DFT results

formula	case	functional	remark	shortest bond length Rh-Rh [Å]	longest bond length Rh-Rh [Å]	bond length Rh-Ti (to the adsorbate) [Å]
bare Rh(111) surface	surface Rh atom (bonded to 9 Rh, and to Ti of the adsorbate; 0.1 Å above the adsorbate-free surface's top heavy atom) beside the adsorbed product of the step TiCl4 → TiCl3* + Cl*, adsorbate coverage of 1.01 per nm²	r2SCAN+rVV10	the product may have lower forms	2.65	2.77	2.27